Task: estimate the HSE06 hybrid DFT result for Ca2CdC3N6 in C2/m (remark: doubtful: it includes the strain energy of another functional's geometry).
Answer: energy of mixing from CdCN2 and CaCN2 in the R-3m structure 1.013 meV/atom